* Cu5TaO6 (C2/c): r2SCAN+U+rVV10 formation enthalpy -1.36 eV atom⁻¹